Computed values

Within HSE06 hybrid DFT, In2Se [P-3m1] (on the lattice of In2Te) is found to have a density of states within about 0.2 eV of the Fermi energy of 0.095 states/eV per atom. Within DFT (PBEsol), Ca2MgO3 [P-3m1] is found to have a static dielectric constant of 14.8. Hf₂TiRh₃Ni₂B [Amm2] was studied in WC, where its density of states within about 0.4 eV of the Fermi energy equals 0.483 states/eV per atom. ScPdSi [P-6m2] was studied in DFT (PBEsol), where its C33 equals 148.6 GPa, its C44 equals 59.64 GPa, its ħω_p (directional average) equals 3.734 eV, its unscreened plasma energy in the basal plane equals 3.119 eV, its unscreened plasma frequency along c equals 4.729 eV and its direction-averaged ρλ equals 17.86 10⁻¹⁶ Ω m².